| Crystal | Symmetry | Case | Functional | Remark | Result |
|---|---|---|---|---|---|
| ordered Hf0.25Zr0.75(0001) slab | P6_3/mmc | 7.6 Å slab | DFT (PBEsol) | - | work function 4.36 eV |
| rutile MnF2(001) slab | P4_2/mnm | 5.0 Å slab | DFT (PBEsol) | not the ground state | surface energy σ 0.65 J/m^2 |